DFT results

When C$_8$H$_{18}$Cl$_2$N$_2$O$_2$Zn in P$\bar{1}$, #2 is calculated with HSE06 hybrid DFT, the theoretical smallest direct band-gap energy E$_g$,dir is 6.52 eV and the theoretical E$_g$ (with SOC) is 6.52 eV.